## A15 V3Ge in Pm-3n, +1.5% uniaxial strain along [110]
HSE06 results
remark: doubtful: the cells may differ in a second way, such as a distortion that only some of them made, so their differences needn't come from the stated change
density of states N(E) averaged over approximately EF ± 0.2 eV: 0.827 states/eV per atom
strain energy: -0.095 meV/atom
longitudinal stress in uniaxial tension (+) or compression (−): 2.645 GPa

## NiMn2S4 in C2/m
LDA results
remark: not the ground state
density of states N(E) averaged over approximately EF ± 0.2 eV: 0.768 states/eV per atom
spin polarization around the Fermi energy: -10.19 %
largest on-site spin moment: 0.756 μ_B